DFT results

rev-vdW-DF2//r2SCAN+rVV10 predicts that tricarbonyl(trimethylenemethane)ruthenium adsorbed on a full inhibitor layer of (dimethylamino)trimethylsilane (bound by SiMe3(NMe2) + H* → SiC3H9* + C2H7N; 2.8 per nm²) on amorphous SiO2 with 4.1×10¹⁴ OH/cm² (in-plane cell area 1.45 nm²) (remark: not checked against measurements; one patch of a glass that a learned potential made; the slab has a lower form) has a ΔE_ads for the molecularly adsorbed state (negative = stable) of -0.45 eV.